trigonal Sn4Pb2S3Se3 [P-3m1]; r2SCAN+rVV10; volume per atom: 26 Å^3/atom
orthorhombic PbMo7Nb4Ti4 [Cmmm], middle pair; DFT (PBEsol) (remark: doubtful); pair binding energy (negative = bound): -0.007 eV
tetragonal Al5Cu3NiCo [P4mm]; r2SCAN meta-GGA; electronic density of states near the Fermi level (within about 0.4 eV): 0.202 states/eV per atom; spin polarisation in the vicinity of the Fermi level: 8.79 %; maximum atom-resolved spin moment: 0.861 μB
tetragonal SnAuPd2 [P4/mmm], Va(Au)^0 defect, supercell size: 32 atoms; r2SCAN+D3(BJ); electronic density of states near the Fermi level (within about 0.4 eV): 0.455 states/eV per atom
tetragonal AlGa2 [P4/mmm], Al(i)^0 defect, supercell size: 54 atoms; r2SCAN meta-GGA; electronic density of states near the Fermi level (within about 0.4 eV): 0.356 states/eV per atom
monoclinic ZrHf6CN6 [Cm], S(N) defect (site 2 of 6), 1 in every 18 substituted; HSE06 hybrid DFT; electronic density of states near the Fermi level (within about 0.4 eV): 0.240 states/eV per atom
orthorhombic GaInSSe [Pmn21], Va(Ga)^0 defect, 32-atom supercell, elemental reference states; DFT-LDA (remark: doubtful: it includes the strain energy of another functional's geometry); ΔE_f: 3.3 eV
GaAl5P6 [P31m], neutral Ga-on-Al antisite (site 1 of 2), 36-atom cell, from the pure elements; SevenNet-l3i5 (machine-learned potential); ΔE_f: 0.4 eV
orthorhombic PbKF2Br [Cmcm]; HSE06 hybrid DFT; conduction-band effective mass: 0.92 m₀
Rh2InSi [P4/mmm]; r2SCAN meta-GGA; electronic density of states near the Fermi level (within about 0.4 eV): 0.299 states/eV per atom
Au4Ag2Cd2Sn [C2/m]; r2SCAN meta-GGA; electronic density of states near the Fermi level (within about 0.4 eV): 0.289 states/eV per atom
stannite ZnCu2SiTe4 [I-42m], Nb(Zn) defect, 1 in every 4 substituted; PET-OMat-S (machine-learned potential); substitution energy E_sub: 2.0 eV
LiIrF6 [R-3]; rVV10+SOC; electronic density of states near the Fermi level (within about 0.4 eV): 0.390 states/eV per atom; maximum atom-resolved spin moment: 0.855 μB; max. abs. orbital moment on a single atom: 0.346 μB
tetragonal Hf7C2N5 [I4/mmm]; r2SCAN+SOC (remark: doubtful: it includes the strain energy of another functional's geometry); ΔE_f: -1.7 eV per atom
monoclinic Zr3Hf2InN4 [C2/m]; PET-MAD-S 1.6 (machine-learned potential); ΔE_f: -1.1 eV per atom
MgVO3 [Cmcm], (010) surface, 15.2 Å film; r2SCAN meta-GGA; calculated band gap: 1.5 eV
cubic Ca3SbBr3 [Pm-3m], Sb(Br)^0 defect, supercell size: 28 atoms; DFT (PBEsol) (remark: doubtful: the moment doesn't fit the electron count, so bands are partly filled on this k-mesh); total magnetization of the cell: 1.848 μB; maximum atom-resolved spin moment: 0.463 μB
monoclinic AgAu2Ba8P [P2/m]; DFT (PBEsol); cell parameter a: 7.539 Å; lattice parameter b: 9.399 Å; c-axis lattice parameter: 7.797 Å
rhombohedral LaMg8Sb6 [R-3]; r2SCAN meta-GGA; cell parameter a: 8.088 Å; c-axis lattice parameter: 21.91 Å
tetragonal Cu5Pd2Rh [I4/mmm]; MS-PBEl; electronic density of states near the Fermi level (within about 0.2 eV): 0.912 states/eV per atom
(10-10) hexagonal Co3Nb2Ge surface [P63/mmc], 12.6 Å thick; r2SCAN meta-GGA; WF: 4.3 eV
LaTi2Ga4 [I4/mmm], (100) surface, 10.3 Å film; r2SCAN+SOC; electronic density of states near the Fermi level (within about 0.2 eV): 1.002 states/eV per atom
(010) monoclinic Ga2MnO4 surface [C2/m], 4.5 Å thick; r2SCAN meta-GGA (remark: not the ground state); conduction band minimum below the vacuum level: 3.7 eV
Pd6Ag2Cu3 [R-3m]; EAM (force field); G_H: 41.60 GPa; VRH Young's modulus: 114.6 GPa; single-crystal elastic constant C11: 233.5 GPa; single-crystal elastic constant C12: 132.7 GPa; single-crystal elastic constant C13: 111.3 GPa; single-crystal elastic constant C33: 231.3 GPa
WGe2 [I4/mmm], Pd substituting for W, 1 in 9; r2SCAN meta-GGA; cell parameter a: 3.335 Å; c-axis lattice parameter: 8.204 Å; average distance from the impurity site to the 10 nearest atoms: 2.745 Å; ΔV_atom/V_atom: 0.948 %
tetragonal AlCs2H4F [P4/mmm]; HSE06 hybrid DFT (remark: doubtful: the result may have an error that comes from the set-up or the analysis); VRH Young's modulus: 31.11 GPa; single-crystal elastic constant C11: 32.24 GPa; single-crystal elastic constant C12: -6.04 GPa; single-crystal elastic constant C13: 8.95 GPa
tetragonal Ga8RuZr2 [P4/mmm], Cd(Ga) defect (site 2 of 3), 1 in every 32 substituted; r2SCAN meta-GGA; substitution energy E_sub: 0.2 eV
(110) tetragonal HfSc4Mg3 surface [P4/mmm], 4.5 Å thick; optB88-vdW; WF: 3.4 eV
monoclinic AgScCaSrTe4 [P2/m]; r2SCAN meta-GGA; m_h* (harmonic average over directions): 0.435 m₀; G_H: 21.64 GPa; VRH Young's modulus: 56.05 GPa; isotropic Poisson ratio (VRH): 0.295; longitudinal sound velocity v_l (polycrystalline): 3.735 km/s; polycrystalline transverse sound velocity: 2.014 km/s
tetragonal GaInPSb [P-4m2], As(Sb) defect (next to 4 Ga), 1 in every 8 substituted; DFT (PBEsol); calculated energy of the lowest unoccupied state relative to the highest occupied state: 0.000 eV
Ga4AlAs5 [I-4], (100) surface, 9.0 Å film; r2SCAN meta-GGA; IP: 5.1 eV
(10-10) trigonal In2La3Ge surface [P-3m1], 18.6 Å thick; vdW-DF3-opt1; WF: 3.3 eV